Computed values

* bcc elemental chromium, substitutional Pb dopant, 1 in every 32 substituted: MVS density of states within about 0.4 eV of the Fermi energy 0.725 states/eV per atom
* titanium iron germanide Ti2Fe3Ge2 (space group R3m, #160), neutral interstitial Ge, 28 atoms/cell: r²SCAN density of states within about 0.4 eV of the Fermi energy 0.482 states/eV per atom, spin polarization P close to the Fermi level -26.11 %, total spin moment ms of the cell 3.58 Bohr magnetons, largest atomic spin magnetic moment 1.185 Bohr magnetons
* calcium platinum nitride CaPtN (space group P42/mmc, #131): DFT-LDA density of states within about 0.4 eV of the Fermi energy 0.305 states/eV per atom
* Ti2Zr2GeSi (space group P4mm, #99), neutral Ti on the Zr site (next to 1 Ge and 4 Si), 24 atoms/cell: vdW-DF-cx density of states within about 0.4 eV of the Fermi energy 0.854 states/eV per atom
* Ba6RhPd2Au intermetallic (space group R3, #146), Pt substitutional on Rh, 1 in every 4 substituted: TM density of states within about 0.4 eV of the Fermi energy 0.640 states/eV per atom
* hafnium vanadium tungsten nitride HfV2WN2 (space group P4mm, #99), P substitutional on N (next to 4 Hf, 1 V and 1 W), dopant: P, 12.5%: rSCAN density of states within about 0.4 eV of the Fermi energy 0.542 states/eV per atom
* AuAg4Ga (space group Amm2): r2SCAN+SOC density of states within about 0.4 eV of the Fermi energy 0.254 states/eV per atom
* Mg6CuGaO8 (space group P4/mmm), neutral O vacancy (next to 2 Cu and 4 Mg), 32-atom cell: SG4 density of states within about 0.4 eV of the Fermi energy 0.003 states/eV per atom
* MgTiPdIn intermetallic (space group P4mm, #99), Co substitutional on Pd, dopant: Co, 25%: HSE density of states within about 0.4 eV of the Fermi energy 0.411 states/eV per atom
* Hf2NbMo3 intermetallic (space group R-3m, #166): BLYP density of states within about 0.4 eV of the Fermi energy 0.742 states/eV per atom
* WTaS3Se (space group Cm, #8): optB88-vdW density of states within about 0.4 eV of the Fermi energy 0.497 states/eV per atom
* hafnium tantalum boride HfTaB4 (space group P6/mmm, #191), neutral vacancy on the Ta sublattice, 54 atoms/cell: GGA-PBEsol density of states within about 0.4 eV of the Fermi energy 0.172 states/eV per atom
* calcium tantalum iridium silicide Ca2TaIr4Si3 (space group P-4m2, #115), neutral Si on the Ir site (site 1 of 3), 30 atoms/cell: r2SCAN+rVV10 density of states within about 0.4 eV of the Fermi energy 0.491 states/eV per atom
* lanthanum copper aluminum silicide La2CuAl6Si4 (space group R-3m, #166): r²SCAN density of states within about 0.4 eV of the Fermi energy 0.261 states/eV per atom
* strontium niobium oxide Sr3Nb2O7 (space group I4/mmm, #139), neutral interstitial Nb, 24 atoms/cell: r2SCAN+D3(BJ)-ATM density of states within about 0.4 eV of the Fermi energy 0.353 states/eV per atom
* magnesium lanthanum nickel silicide MgLaNi2Si2 (space group C2/m, #12), Zn substitutional on Ni, 1 in every 8 substituted: r2SCAN+rVV10 density of states within about 0.4 eV of the Fermi energy 0.539 states/eV per atom